Calculated properties

Crystal & Space group & Case & Functional & Remark & Result \\
\hline
Hf2ZrTiN4Br4 & - & sheet, +1.5% biaxial strain in its plane & PET-OMat-S+D3(BJ) (machine-learned potential) & - & energy relative to the unstrained cell 5.909 meV/atom; mean in-plane stress, positive in tension 2.570 N/m \\
TiWO4 & #65 & under uniaxial strain of +2.4% in the [010] direction, other dimensions fixed & CHGNet 0.3.0 (machine-learned potential) & doubtful: it relaxed to a cell whose proportions differ from the given one's by over 8% & energy relative to the unstrained cell 5.549 meV/atom; uniaxial stress, positive in tension 6.076 GPa \\
ordered MgSn0.5Ge0.5O3 & #146 & +6.75% shear deformation between [1-100] and [0001] & DFT (LDA) & - & energy relative to the unstrained cell 12.05 meV/atom; shear stress 5.407 GPa \\
B2NAs & #115 & (110) biaxial strain, ε∥ = +1%, ε⊥ = 0 & rSCAN & - & energy relative to the unstrained cell 2.935 meV/atom; mean in-plane stress, positive in tension 5.131 GPa \\
hexagonal close-packed Ni & - & (0001) biaxial strain, ε∥ = +3%, ε⊥ = 0 & EAM (force field) & - & energy relative to the unstrained cell 24.52 meV/atom; mean in-plane stress, positive in tension 10.94 GPa \\
BiSbSe2Te & - & sheet, +1.5% biaxial strain in its plane & DFT (PBEsol) & - & energy relative to the unstrained cell 3.265 meV/atom; mean in-plane stress, positive in tension 1.164 N/m \\
ordered GaTe0.5Se0.5 & #69 & -0.5% (001) biaxial strain & DFT (PBE) & - & energy relative to the unstrained cell 0.368 meV/atom; mean in-plane stress, positive in tension -0.345 GPa \\
GeBi2I2 & #166 & +1.2% (0001) biaxial strain & PBE+D3(BJ) & - & energy relative to the unstrained cell 1.858 meV/atom; mean in-plane stress, positive in tension 0.781 GPa \\
ordered GaP0.5As0.5 & #156 & -3% (10-10) biaxial strain & GFN1-xTB (tight binding) & - & energy relative to the unstrained cell 17.47 meV/atom; mean in-plane stress, positive in tension -4.148 GPa \\
MAX-phase GaMo2C & - & -2.4% (0001) biaxial strain & PET-OMAD-S (machine-learned potential) & - & energy relative to the unstrained cell 6.779 meV/atom; mean in-plane stress, positive in tension -3.298 GPa \\
cristobalite-type BAsO4 & - & +1% (110) biaxial strain & DFT (LDA) & - & energy relative to the unstrained cell 0.912 meV/atom; mean in-plane stress, positive in tension 1.314 GPa \\
AuPd6Fe & #123 & +0.5% (110) biaxial strain & MACE-MPA-0 (machine-learned potential) & - & energy relative to the unstrained cell 0.647 meV/atom; mean in-plane stress, positive in tension 1.341 GPa \\
Ge3Si3N8 & P31c & +3% biaxial strain in the (0001) plane & MACE-MPA-0 (machine-learned potential) & - & energy relative to the unstrained cell 23.38 meV/atom; mean in-plane stress, positive in tension 10.38 GPa \\
ordered Ga0.6Al0.4As0.8Sb0.2 & #160 & +0.8% (0001) biaxial strain & GFN1-xTB (tight binding) & - & energy relative to the unstrained cell 1.100 meV/atom; mean in-plane stress, positive in tension 0.920 GPa \\
ordered Ga0.4Al0.6 & #12 & -2.4% (001) biaxial strain & PET-MAD-S 1.6 (machine-learned potential) & - & energy relative to the unstrained cell 4.854 meV/atom; mean in-plane stress, positive in tension -2.095 GPa \\
rutile GeO2 & #136 & (001) biaxial strain, ε∥ = +1%, ε⊥ = 0 & rigid-ion Morse (force field) & - & energy relative to the unstrained cell 3.480 meV/atom; mean in-plane stress, positive in tension 5.739 GPa \\